compound	space group	case	functional	result
SrHfSb2O8	#164	-	HSE06+BSE	optical transition energy (median) 7.805 eV
RbBaP	#216	on the lattice of KBaP	r²SCAN	optical transition energy (median) 3.819 eV
MoSe2	#187	at 0.5 GPa	mTASK	optical transition energy (median) 4.409 eV
CaWSe4	I41/a	-	r²SCAN	optical transition energy (median) 3.338 eV
perovskite YScO3	-	+0.5% uniaxial strain along [100]	PBEsol	optical transition energy (median) 8.127 eV; elastic strain energy 0.217 meV atom⁻¹; stress along the uniaxial loading direction (positive for tension) 1.289 GPa
Ti3Ni3GeSi2	#44	on the lattice of Ti3Pt3GeSi2	PBEsol	optical transition energy (median) 2.160 eV
CaNbVO6	P-1	P-1 order with 67% unlike pairs	r²SCAN	optical transition energy (median) 6.726 eV; total energy with respect to the Cm-ordered phase -6.244 meV atom⁻¹
Rb2TlPO4	#44	-	G0W0+BSE	optical transition energy (median) 8.890 eV
anticotunnite Li2O	-	-	HSE06+BSE	optical transition energy (median) 7.774 eV
RbMgBiCl6	#149	-	AK13	optical transition energy (median) 11.33 eV
Cd3ZnS4	R-3m	at 12 GPa	r²SCAN	optical transition energy (median) 5.470 eV
Pb2YSbO6	#225	-	r²SCAN	optical transition energy (median) 6.409 eV
Ga2SiSe	#122	+4.5% shear strain between [100] and [001]	r²SCAN+D3(BJ)	optical transition energy (median) 3.920 eV
AgBC4As4	#215	-	G0W0+BSE	optical transition energy (median) 7.141 eV
Al4B2N2As3P	P1	at 10 GPa	r²SCAN	optical transition energy (median) 5.504 eV
CdGeZn2O4	#10	-	vdW-DF2	optical transition energy (median) 5.065 eV